DFT results

Within PBEsol ΔSCF on r²SCAN+rVV10 geometries, a C atom (in C6O6W; bonded to O and W; C-O 1.15 Å, C-W 2.05 Å; one of 4 alike) of reacted W(CO)6 (turned into C6H2NO6W (with NH2 from the slab, on Hf)) on aminated monoclinic HfO$_2$(001) with 3.8 × 10¹⁴ cm⁻² bridging NH$_2$ and 3.8 × 10¹⁴ cm⁻² bridging OH (adsorbate coverage of 0.95 per nm²) (remark: its lab check passed, but had no case like this; the surface is metastable, as it has a lower form; other products may be lower) is found to have a C 1s core ionization energy (relative to the vacuum level of the surface with no adsorbate, calibrated using one experimental peak) of 291.21 eV.
Within PBEsol ΔSCF on r²SCAN+rVV10 geometries, a C atom (in a molecule with no bond to the surface; bonded to 3 C and Ru; one of 3 alike) of intact adsorbed (2,4-dimethylpentadienyl)(ethylcyclopentadienyl)ruthenium on a-Al$_2$O$_3$ functionalized with OH at 7.2 groups/nm² (adsorbate coverage of 0.90 per nm²) (remark: its lab check passed, but had no case like this; one small patch, and a learned potential made the glass; the surface is metastable, as it has a lower form) is found to have a C 1s core ionization energy (relative to the vacuum level of the surface with no adsorbate, calibrated using one experimental peak) of 289.96 eV.
A C atom (bonded to H and 2 O, and to N of the surface) of intact adsorbed HCOOH on bare (0001) β-Si$_3$N$_4$ (adsorbate coverage of 0.67 per nm²) was studied in HSE06 ΔSCF on r²SCAN+rVV10 geometries (remark: its lab check passed, but had no case like this; the surface is metastable, as it has a lower form; at best metastable, as a reacted form is lower), where its C 1s core ionization energy (relative to the vacuum level of the surface with no adsorbate, calibrated using one experimental peak) equals 294.71 eV.
A C atom (in a molecule with no bond to the surface; bonded to 3 H and C; one of 6 alike) of intact adsorbed Mo(NtBu)2(NMe2)2 on (101) face of alpha-cristobalite SiO$_2$ with 2.4 O-bound trimethylsilyl groups and 2.4 OH groups per square nanometre (adsorbate coverage of 0.61 per nm²) was studied in HSE06 ΔSCF on r²SCAN+rVV10 geometries (remark: its lab check passed, but had no case like this; one of several forms of this termination), where its C 1s core ionization energy (relative to the vacuum level of the surface with no adsorbate, calibrated using one experimental peak) equals 289.32 eV.
A C atom (in C7H11NTi; bonded to H, 2 C and Ti; one of 5 alike) of the adsorbed product of the step O-H* + O-Ti(C5H5)(NMe2)2* → (O)2Ti(C5H5)(NMe2)* + HNMe2 (earlier: TiCp(NMe2)3 binds at O-H and loses NMe2 as HNMe2) on surface-hydroxylated anatase TiO$_2$(001) (4.7 OH_t/nm²) (adsorbate coverage of 0.78 per nm²) was studied in r²SCAN ΔSCF on r²SCAN+rVV10 geometries (remark: its lab check passed, but had no case like this; the real surface's full reconstruction is left out; the product may have lower forms), where its C 1s core ionization energy (relative to the vacuum level of the surface with no adsorbate, calibrated using one experimental peak) equals 289.76 eV.